r²SCAN+rVV10 gives rhombohedral aluminum monoselenide [R3m] a shear modulus of 19.0 GPa, a Young's modulus of 47.2 GPa, a Poisson ratio of 0.24, a density of 3.52 g/cm³, a hydrostatic bulk modulus of 25.4 GPa and a universal anisotropy index of 3.5.